{"compound": "Cd4BeTe5", "space_group": "R3m, #160", "system": "[0001] axis strained uniaxially by +2%", "method": "r²SCAN", "remark": "doubtful", "mean electronic relative permittivity": 7.450, "long-wavelength refractive index (mean over directions)": 2.729}
{"compound": "CdZnSSe", "space_group": "Pmn21, #31", "method": "PBEsol", "remark": "doubtful", "mean electronic relative permittivity": 6.790, "long-wavelength refractive index (mean over directions)": 2.606}
{"compound": "thallium hexafluoroarsenate", "space_group": "R-3, #148", "system": "biaxially strained by +3% in the (11-20) plane", "method": "PBEsol", "mean electronic relative permittivity": 2.367, "long-wavelength refractive index (mean over directions)": 1.538}
{"compound": "delta-TaNO", "method": "LDA", "mean electronic relative permittivity": 7.677, "long-wavelength refractive index (mean over directions)": 2.771, "birefringence (extraordinary less ordinary index)": -0.131}